Calculated properties

formula  symmetry  case  experiment  theory  result
tetragonal BaZrN2  P4/nmm  neutral N vacancy (V_N), μ_N at the N-rich limit  -  DFT-r2SCAN  E_form 3.2 eV
monoclinic AgSn2As3  Cc  -  -  r²SCAN+rVV10  mean atomic volume 27 Å³ per atom
orthorhombic Cs2AgTaTe4  Fddd  -  -  an optimally tuned hybrid with spin-orbit coupling  computed bandgap 2.7 eV
CaMn2F6  P-31m  -  -  DFT-r2SCAN  shear modulus G 28 GPa; modulus of elasticity in tension 74 GPa
tetragonal AgCuZnGeTe4  I-4  -  -  r²SCANh  total magnetic moment per atom 0.0 μ_B/atom
gamma-Ca2SiO4  Pnma  -  -  r²SCAN+U ΔSCF, scaled to measurement  first 4f–5d transition energy of divalent europium in absorption 1.87 eV; energy of the radiative 5d → 4f transition of divalent europium 1.31 eV
trigonal Ba2AlCr2F11  P3_2  -  -  r²SCAN+U  total magnetic moment per atom 0.0 μ_B/atom
monoclinic Sr2InOsO6  P2_1/c  -  -  DFT-r2SCAN  total magnetic moment per atom 0.0 μ_B/atom
orthorhombic NaSrSb  Pnma  elements: metals  -  DFT-r2SCAN  lowest antisite pair formation energy 0.76 eV
Na2LiNi3O6  P-1  -  -  r²SCAN+U+rVV10  D_calc 4.83 g cm⁻³; energy relative to competing phases 22 meV atom⁻¹
triclinic Zn7Ta8WO28  P1  -  -  DFT-r2SCAN  enthalpy of formation -2.5 eV per atom
tetragonal Zr5MnSb2  I4/mcm  -  -  r²SCAN, with faces that a learned potential relaxed and DFT didn't  nanoparticle formation energy ΔEf at a size of 5 nm, using slab models relaxed only with a machine-learned interatomic potential -0.313 eV per atom
LaPd4Sb2  P42/mnm  -  -  DFT-r2SCAN  bulk modulus 120 GPa
triclinic FeZr7O16  P1  -  -  DFT-HSE06  computed bandgap 2.0 eV
hexagonal Zr2Te  P6_3/mmc  (10-10) surface  -  DFT-r2SCAN  workfunction 4.1 eV
tetragonal Fe3Ni4Ga  I4/mmm  -  -  DFT-r2SCAN  enthalpy of formation -0.2 eV per atom
monoclinic HfO2  P21/c  (11-1) surface, on: anion  -  DFT-r2SCAN  H adsorption energy at an anion site 1.20 eV
monoclinic AgMg2InSe4  Cm  (11-1) surface  -  DFT-r2SCAN  surface energy 0.4 J/m^2
monoclinic AlTaO4  C2/m  -  -  DFT-r2SCAN  equilibrium crystal shape (ECS) elongation 1.04; flatness of the equilibrium crystal shape 1.09; Wulff area fraction of the main facet family 33 %; Wulff-averaged surface energy 1.01 J/m^2; E_form (5 nm NP) -3.097 eV per atom; degree of sphericity of the equilibrium crystal habit 0.853
Mn5Sn7  I4mm  (211) surface  -  DFT-r2SCAN  surface energy 0.7 J/m^2
scheelite-type BaMoO4  I4_1/a  -  density = 4.975 g/cm³ (scheelite)  r²SCAN+rVV10  D_calc 5.00 g cm⁻³; energy relative to competing phases -92 meV atom⁻¹; cohesive energy (E_coh) 6.06 eV per atom
orthorhombic Sc5SbS4  Immm  -  -  r²SCAN, from the elastic constants  polycrystalline P-wave velocity VP 6.37 km/s; transverse elastic wave velocity vt of the polycrystalline material 3.62 km/s; elastic Debye temperature 437 K
monoclinic Sr2GeS4  P2_1/m  (011) surface  -  DFT-r2SCAN  surface energy 0.3 J/m^2
orthorhombic EuMgPd  Pnma  O interstitial defect (O_i)  -  DFT-r2SCAN  binding energy of an extra oxygen atom to the host lattice 4.22 eV; volume occupied by a single inserted O atom 7.6 Å³; O-induced change in net cell magnetic moment (one atom added) -0.56 μ_B